First-principles data

AuCu3-type Sn₃Y in Pm-3m
functional: r²SCAN
ε_2^inter(0.5 eV): 92
ε_2^inter(0.75 eV): 43
ε_2^inter(1 eV): 45
ε_2^inter(1.25 eV): 40
ε_2^inter(1.5 eV): 33
ε_2^inter(2 eV): 24

Sr2Pd2Sb in C2/c
functional: r2SCAN+rVV10
ε_2^inter(0.5 eV): 44
ε_2^inter(0.75 eV): 20
ε_2^inter(1 eV): 14
ε_2^inter(1.25 eV): 22
ε_2^inter(1.5 eV): 19
ε_2^inter(2 eV): 13

Ni3Cu in P-6m2
functional: r²SCAN
ε_2^inter(3 eV): 9.8
ε_2^inter(5 eV): 4.5

tetragonal Ga₂ZnRuSr in P4/mmm
functional: r²SCAN
ε_2^inter(3 eV): 15
ε_2^inter(5 eV): 8.6

orthorhombic Pd₈Ti₂P in Immm
functional: r²SCAN
ε_2^inter(0.5 eV): 27
ε_2^inter(0.75 eV): 26
ε_2^inter(1 eV): 29
ε_2^inter(1.25 eV): 25
ε_2^inter(1.5 eV): 32
ε_2^inter(2 eV): 31

orthorhombic RuTiAs in Pnma
functional: r²SCAN
ε_2^inter(0.5 eV): 26
ε_2^inter(0.75 eV): 20
ε_2^inter(1 eV): 35
ε_2^inter(1.25 eV): 33
ε_2^inter(1.5 eV): 33
ε_2^inter(2 eV): 25

Y2Cu3ZnAl4 in P-4m2
functional: r²SCAN
ε_2^inter(3 eV): 12
ε_2^inter(5 eV): 8.3

NaPaSe2 in R-3m
functional: r2SCAN+rVV10
ε_2^inter(3 eV): 2.1
ε_2^inter(5 eV): 4.7

hexagonal Zn₂Cu₃Si in P6₃/mmc
functional: r²SCAN
ε_2^inter(0.5 eV): 35
ε_2^inter(0.75 eV): 25
ε_2^inter(1 eV): 20
ε_2^inter(1.25 eV): 31
ε_2^inter(1.5 eV): 37
ε_2^inter(2 eV): 36

monoclinic Sn₄Ni₂La₃ in C2/m
functional: r²SCAN
ε_2^inter(0.5 eV): 39
ε_2^inter(0.75 eV): 33
ε_2^inter(1 eV): 28
ε_2^inter(1.25 eV): 21
ε_2^inter(1.5 eV): 16
ε_2^inter(2 eV): 14

monoclinic Ga₃Ir₂Ca₂ in C2/m
functional: r²SCAN
ε_2^inter(0.5 eV): 61
ε_2^inter(0.75 eV): 36
ε_2^inter(1 eV): 27
ε_2^inter(1.25 eV): 27
ε_2^inter(1.5 eV): 21
ε_2^inter(2 eV): 14

tetragonal AlTaPt₂ in P4/mmm
functional: r²SCAN
ε_2^inter(3 eV): 12
ε_2^inter(5 eV): 10